Simulation summary

[r²SCAN + transition-state theory with r²SCAN vibrations] tungsten disilicide (WSi₂) in No. 139, V_W (remark: this method missed its lab check on diffusion in compounds; uses lower magnetic states in which it wasn't relaxed): log10 of the defect's own diffusion coefficient in cm²/s at 300 °C (along c) = -67.3
[PBEsol + transition-state theory with r²SCAN vibrations] Si adatom on Ni/Si-terminated δ-Ni2Si(001), without reconstruction, thermodynamically most stable termination (remark: the same calculation in r2SCAN missed its lab check on pure metals' adatoms; its lowest form is Si on Ni's site plus Ni adatom; this ideal face wouldn't be stable in equilibrium): log10 of the defect's own diffusion coefficient in cm²/s at 300 °C (along [010]) = -7.8, log10 of the surface mass-transport diffusivity δD in cm³/s at 100 °C (along [010], stoichiometric crystal) = -29.5, log10 of the surface mass-transport diffusivity δD in cm³/s at 300 °C (along [010], stoichiometric crystal) = -22.8, log10 of the surface mass-transport diffusivity δD in cm³/s at 400 °C (along [010], stoichiometric crystal) = -20.9
[r²SCAN + transition-state theory with r²SCAN vibrations] Nb surface vacancy on Nb/Si-terminated C40-NbSi₂(11-20), without reconstruction, thermodynamically most stable termination (remark: this method missed its lab check on pure metals' adatoms; a lower path may exist; may not be converged with the cell's size; this ideal face wouldn't be stable in equilibrium): log10 of the defect's own diffusion coefficient in cm²/s at 300 °C (across [001]) = -18.9, log10 of the surface mass-transport diffusivity δD in cm³/s at 100 °C (across [001], stoichiometric crystal) = -40.3, log10 of the surface mass-transport diffusivity δD in cm³/s at 300 °C (across [001], stoichiometric crystal) = -28.7, log10 of the surface mass-transport diffusivity δD in cm³/s at 400 °C (across [001], stoichiometric crystal) = -25.5
[r²SCAN + transition-state theory with r²SCAN vibrations] single silicon adatom on the silicon-terminated (001) face of MnP-structured PdSi, without reconstruction, thermodynamically most stable termination (remark: this method missed its lab check on pure metals' adatoms; its lowest form is Si vacancy plus 2 × Si adatom; a lower path may exist; a lower form of the defect may exist; may depend on the cell's size; this ideal face wouldn't be stable in equilibrium; an unusually large prefactor, for which the harmonic approximation is untested): log10 of the defect's own diffusion coefficient in cm²/s at 300 °C (across [010]) = -10.3